First-principles data

Ni₂Pt₃ [#213], element: Ni by r2SCAN meta-GGA → electric field gradient V_zz at the Ni site -1.30 10²¹ V/m², asymmetry parameter of the electric field gradient at the nickel site 0.00, quadrupole coupling of ⁶¹Ni 5.08 MHz, quadrupole resonance frequency of ⁶¹Ni 2.54 MHz